Computed values

Q: What does rev-vdW-DF2//r2SCAN+rVV10 give for the reaction C4H9S* + H2 → BuSH + H* at a full inhibitor layer of butanethiol (bound by BuSH + OH* → C4H9S* + H2O; 3.1 per nm²) on OH-terminated amorphous Ta2O5 (4.7 OH nm⁻²) (1.27 nm² of surface per supercell) (remark: r2SCAN+rVV10 missed its lab check on layers' densities and losses; one patch of a glass that a learned potential made; the slab has a lower form)?
A: The activation barrier from the adsorbed state is 1.22 eV, the ΔE‡ relative to the separated reactants is 1.18 eV, the reaction energy with the products still adsorbed, referenced to the separated reactants is 0.79 eV, the overall energy change of reaction from isolated reactants to isolated products is 1.51 eV and the energy cost of desorbing the volatile by-product is 0.72 eV.

Q: What does ωB97M-V//ωB97X-D3(BJ) give for the process CFClBr(g) + e⁻ → CFBr(g) + Cl⁺(g) + 2e⁻ (remark: not checked against measurements)?
A: The thermochemical onset at 0 K is 15.54 eV.

Task: estimate the PBE0-D3(BJ) result for the gas-phase reaction VCl3(NHtBu) → VCl3 + NHtBu (remark: not checked against measurements).
Answer: bond dissociation enthalpy (BDE) at 298 K 275.7 kJ mol⁻¹ and reaction entropy change at 298 K, 1 bar 188 J/(mol K)

Task: estimate the DFT (PBEsol) result for a nitrogen dopant on an oxygen site neighboring an oxygen vacancy defect in α-quartz GeO2 [P3_121] (in the energetically most favorable arrangement on its migration route) (remark: a rival form or path lies close; depends on the cell's size; not checked against measurements).
Answer: Ω_rel for q = -1 with E_F at the valence-band maximum -12.0 Å3 and relaxation volume in charge state -1 with the Fermi level at the conduction band minimum -17.0 Å3